{"compound": "sinoite (Si2N2O)", "system": "nickel dopant on a silicon site (NiSi), charge +1, spin 5/2, about C1 symmetry, nucleus: Si with 1 O at 1.61 Å and 3 N at 1.71 to 1.76 Å, 3.12 Å from the atom with the most spin", "method": "PBEsol on HSE06 geometries", "remark": "the isotropic part lacks core polarization", "A_iso(²⁹Si) [MHz]": 1.90, "silicon-29 dipolar hyperfine coupling constant (A∥ − A_iso)/2 [MHz]": -0.45}
{"compound": "4H-SiC", "space_group": "P63mc", "system": "phosphorus-titanium pair (PC–TiSi), 4H polytype, charge 0, spin 1/2, on the quasi-cubic site of C and the quasi-cubic site of Si, about Cs symmetry, nucleus: Si with 4 C at 1.84 to 1.94 Å, 2.69 Å from the atom with the most spin, mean of 2 alike", "method": "DD-PBE0 on HSE06 geometries", "remark": "not fully relaxed; the isotropic part lacks core polarization", "A_iso(²⁹Si) [MHz]": -20.1, "silicon-29 dipolar hyperfine coupling constant (A∥ − A_iso)/2 [MHz]": -0.85}
{"compound": "diamond cubic Si", "system": "gold-selenium pair (AuSi–SeSi), charge +2, spin 1/2, about Cs symmetry, nucleus: Si with 3 Si at 2.32 to 2.35 Å and 1 Au at 2.41 Å, with the most spin", "method": "r2SCAN on HSE06 geometries", "remark": "the isotropic part lacks core polarization", "A_iso(²⁹Si) [MHz]": -72.0, "silicon-29 dipolar hyperfine coupling constant (A∥ − A_iso)/2 [MHz]": -27.9}
{"compound": "alpha-quartz SiO2", "system": "aluminum-gallium pair (AlSi–GaSi), charge -1, spin 1/2, about C1 symmetry, nucleus: Si with 4 O at 1.58 to 1.63 Å, 3.67 Å from the atom with the most spin", "method": "HSE", "remark": "the isotropic part lacks core polarization", "A_iso(²⁹Si) [MHz]": 0.98, "silicon-29 dipolar hyperfine coupling constant (A∥ − A_iso)/2 [MHz]": -0.28}
{"compound": "β-Si3N4", "space_group": "P63/m", "system": "magnesium-phosphorus pair (MgSi–PSi), charge +1, spin 1, about C1 symmetry, nucleus: Si with 4 N at 1.71 to 1.74 Å, 4.57 Å from the atom with the most spin", "method": "HSE", "remark": "the isotropic part lacks core polarization", "A_iso(²⁹Si) [MHz]": 12.2, "silicon-29 dipolar hyperfine coupling constant (A∥ − A_iso)/2 [MHz]": 0.22}
{"compound": "zinc-blende SiGe", "system": "manganese dopant on a silicon site (MnSi), an ordered alloy, charge -1, spin 2, about Cs symmetry, nucleus: Si with 4 Ge at 2.39 to 2.41 Å, 3.94 Å from the atom with the most spin, mean of 2 alike", "method": "DD-PBE0 on HSE06 geometries", "remark": "may be spin-contaminated; the isotropic part lacks core polarization", "A_iso(²⁹Si) [MHz]": -4.58, "silicon-29 dipolar hyperfine coupling constant (A∥ − A_iso)/2 [MHz]": 0.19}
{"compound": "HfSiO4", "space_group": "I41/amd", "system": "cobalt dopant on a hafnium site (CoHf), charge -3, spin 1, about C2v symmetry, nucleus: Si with 4 O at 1.59 to 1.64 Å, 3.77 Å from the atom with the most spin, mean of 2 alike", "method": "DD-PBE0 on HSE06 geometries", "remark": "the isotropic part lacks core polarization", "A_iso(²⁹Si) [MHz]": -0.83, "silicon-29 dipolar hyperfine coupling constant (A∥ − A_iso)/2 [MHz]": -0.33}
{"compound": "polar orthorhombic HfO2", "space_group": "Pca21", "system": "silicon-zirconium pair (SiHf–ZrHf), charge +1, spin 1/2, about C1 symmetry, nucleus: Si with 6 O at 1.78 to 1.87 Å, part of the defect, 1.78 Å from the atom with the most spin", "method": "PBEsol on HSE06 geometries", "remark": "the electron may be partly the host's own; the isotropic part lacks core polarization", "A_iso(²⁹Si) [MHz]": 26.4, "silicon-29 dipolar hyperfine coupling constant (A∥ − A_iso)/2 [MHz]": -0.48}